When the reaction Rh(EtCp)(CO)* → Rh(EtCp)* + CO* on Rh(111) is calculated with rev-vdW-DF2 (remark: this method puts whole depositions too far uphill), the ΔE of reaction with adsorbates at infinite separation is -0.06 eV.